{"formula": "clean Co(0001)", "case": "surface Co atom (bonded to 9 Co, and to Al of the adsorbate; level with the adsorbate-free surface's top heavy atom; one of 3 alike) beside the adsorbed product of the step AlMe* → Al* + Me* (earlier: AlMe3 monomer dissociates at its bond to Me, then the fragment gives Me to the face), coverage 1.19 per nm²", "xc": "r²SCAN ΔSCF on r²SCAN+rVV10 geometries", "remark": "its lab check passed, but had no case like this; its calibration, in a metal, may not carry over; the product may have lower forms; about the mean of a spin-split line", "BE(Co 2p3/2) relative to the Fermi edge with single-line experimental calibration [eV]": 778.39}
{"formula": "clean β-Si3N4(0001) surface", "case": "Co atom (bonded to 4 C and Co) of intact adsorbed dicobalt hexacarbonyl tert-butylacetylene, coverage 0.67 per nm²", "xc": "HSE06 ΔSCF on r²SCAN+rVV10 geometries", "remark": "its lab check passed, but had no case like this; the surface is metastable, as it has a lower form; partly dissociated, with a bond stretched by over 18%; its calibration, in a metal, may not carry over; at best metastable, as a reacted form is lower; a bond of the surface opens; less sure for a transition metal in a compound", "Co 2p3/2 core ionization energy (relative to the vacuum level of the surface with no adsorbate, calibrated using one experimental peak) [eV]": 786.42}
{"formula": "surface-hydroxylated (0001) α-Al2O3 (areal density of bridging OH = 15.3 nm⁻²)", "case": "Co atom (in a molecule with no bond to the surface; bonded to 7 C) of intact adsorbed CoCp(CO)2, coverage 0.73 per nm²", "xc": "PBEsol ΔSCF on r²SCAN+rVV10 geometries", "remark": "its lab check passed, but had no case like this; its calibration, in a metal, may not carry over; less sure for a transition metal in a compound", "Co 2p3/2 core ionization energy (relative to the vacuum level of the surface with no adsorbate, calibrated using one experimental peak) [eV]": 785.69}
{"formula": "adsorbate-free CoSi2(111) cut to expose an intact Si-Co-Si sandwich layer", "case": "surface Co atom (bonded to 6 Si, and to Cl of the adsorbate; 0.6 Å below the adsorbate-free surface's top heavy atom) beside reacted PCl3 (split into P (on Co and Si), 2 × Cl (on Si) and Cl (on Co and Si)), coverage 0.91 per nm²", "xc": "r²SCAN ΔSCF on r²SCAN+rVV10 geometries", "remark": "its lab check passed, but had no case like this; its calibration, in a metal, may not carry over; other products may be lower", "BE(Co 2p3/2) relative to the Fermi edge with single-line experimental calibration [eV]": 778.14}
{"formula": "monoclinic HfO2(001) after amination, with bridge-bonded NH2 at 3.8 nm⁻² and bridge-bonded OH at 3.8 nm⁻²", "case": "Co atom (in C7H5CoO2; bonded to 7 C) of reacted CoCp(CO)2 (turned into C7H7CoNO2 (with NH2 from the slab, on Hf)), coverage 0.95 per nm²", "xc": "r²SCAN ΔSCF on r²SCAN+rVV10 geometries", "remark": "its lab check passed, but had no case like this; the surface is metastable, as it has a lower form; its calibration, in a metal, may not carry over; other products may be lower; less sure for a transition metal in a compound", "Co 2p3/2 core ionization energy (relative to the vacuum level of the surface with no adsorbate, calibrated using one experimental peak) [eV]": 784.13}
{"formula": "clean Pd(111)", "case": "Co atom (in C6H5CoO; bonded to 6 C, and to 2 Pd of the surface) of the adsorbed product of the step CoCp(CO)2 → Co(C5H5)(CO)* + CO*, coverage 0.95 per nm²", "xc": "RPBE ΔSCF on r²SCAN+rVV10 geometries", "remark": "its lab check passed, but had no case like this; may be in another magnetic state; its calibration, in a metal, may not carry over; the product may have lower forms; less sure for a transition metal in a compound", "BE(Co 2p3/2) relative to the Fermi edge with single-line experimental calibration [eV]": 778.53}
{"formula": "clean Ir(111)", "case": "Co atom (in C11H10Co2O5; bonded to 5 C and Co) of the adsorbed product of the step CCTBA → CO* + C11H10Co2O5* (CCTBA dissociates at its Co-C bond), coverage 0.98 per nm²", "xc": "PBEsol ΔSCF on r²SCAN+rVV10 geometries", "remark": "its lab check passed, but had no case like this; its calibration, in a metal, may not carry over; the product may have lower forms; a charge-transfer final state, so the main line may lie higher; less sure for a transition metal in a compound", "BE(Co 2p3/2) relative to the Fermi edge with single-line experimental calibration [eV]": 779.69}